## unsupported 5-cation-layer HfO2 (101) slab cleaved from the centrosymmetric orthorhombic Pbcn phase, 4.9 x 5.7 x 5.2 Å reference cell for hkl, uncovered surfaces
r2SCAN+rVV10 results
remark: not checked against measurements
tensile (+) or compressive (−) surface stress along the cell's 5.71 Å axis: 1.80 N/m
surface stress perpendicular to the 5.71 Å cell edge (tensile positive): 5.45 N/m
absolute off-diagonal component of the surface stress tensor, with one axis along the 5.71 Å cell edge: 0.00 N/m